hexagonal titanium diboride, +1.2% uniaxial strain along [1-100]; PBEsol; DOS within ~0.2 eV of E_F: 0.123 states/eV per atom; isotropically averaged Drude plasma energy: 3.520 eV; orientation-averaged ρλ product: 23.47 10⁻¹⁶ Ω m²; strain energy E_s: 2.399 meV per atom; applied uniaxial stress (σ > 0 for tension): 7.601 GPa